formula & space group & theory & remark & formation energy referenced to the Fm$\bar{3}$m phases of YN and AlN [meV atom⁻¹] \\
\hline
AlN$_2$Y & P4/mmm, No. 123 & LC-ωPBE & doubtful: it includes the strain energy of another functional's geometry & 548.6 \\